First-principles data

Q: What does DFT (PBEsol) give for a rutile TiO$_2$ supercell (16 formula units) containing 1 oxygen vacancy and 2 Al substituting for Ti (+2% biaxially strained (101) film, most stable arrangement identified, space group P1, axes as in ideal rutile, single-domain state at constant strain and 0 K) (remark: the same calculation in r2SCAN+rVV10 missed its lab check; the rutile cell can't hold a distortion that may lower it; for one orientation of the dopants; seems to include a switch that may be irreversible; the cell is polar, so this may be a frozen ferroelectric's response; r2SCAN+rVV10 missed a lab check of how strain shifts anatase's soft mode; undoped rutile TiO2 comes out much too soft)?
A: The polarization induced by 1 MV/cm (normal to the film, in the softer sense) is 33.86 μC/cm² and the energy density stored at 1 MV/cm (normal to the film, in the softer sense) is 4.77 J/cm³.

Q: What does DFT-LDA give for BaTiO$_3$ with the perovskite structure (film with -1% equibiaxial strain in the (001) plane, P4mm symmetry, axes a$_{pc}$ ≤ b$_{pc}$, monodomain, cell fully clamped, 0 K) (remark: the same calculation in r2SCAN+rVV10 missed its lab check; functionals give different space groups; the cell is polar, so this may be a frozen ferroelectric's response; r2SCAN+rVV10 missed a lab check of how strain shifts anatase's soft mode)?
A: The polarization induced by 1 MV/cm (normal to the film, in the softer sense) is 3.25 μC/cm² and the energy density stored at 1 MV/cm (normal to the film, in the softer sense) is 1.65 J/cm³.

Task: estimate the DFT-LDA result for rutile TiO$_2$ with 1 Ti replaced by Al and 1 O by F in a supercell of 8 formula units (lowest-energy arrangement considered, +2% biaxial epitaxial strain, (001) film, space group Cm, ideal rutile axes ordered a ≤ b, single-domain state at 0 K with strain held fixed) (remark: the same calculation in r2SCAN+rVV10 missed its lab check; the cell is polar, so this may be a frozen ferroelectric's response; r2SCAN+rVV10 missed a lab check of how strain shifts anatase's soft mode; undoped rutile TiO2 comes out much too soft).
Answer: polarization induced by 1 MV/cm (normal to the film, in the softer sense) 12.26 μC/cm² and energy density stored at 1 MV/cm (normal to the film, in the softer sense) 5.77 J/cm³

Q: What does r2SCAN+rVV10 with PBEsol's Born charges and ε∞ give for a rutile TiO$_2$ supercell (8 formula units) containing 1 oxygen vacancy and 2 Al substituting for Ti (lowest-energy arrangement identified, coherent (110) epitaxial film on IrO$_2$, Cm, a ≤ b in the ideal rutile setting, single-domain constant-strain response at 0 K) (remark: this method missed its lab check; the cell is polar, so this may be a frozen ferroelectric's response; r2SCAN+rVV10 missed a lab check of how strain shifts anatase's soft mode; undoped rutile TiO2 comes out much too soft)?
A: The polarization induced by 1 MV/cm (normal to the film, in the softer sense) is 2.82 μC/cm² and the energy density stored at 1 MV/cm (normal to the film, in the softer sense) is 1.42 J/cm³.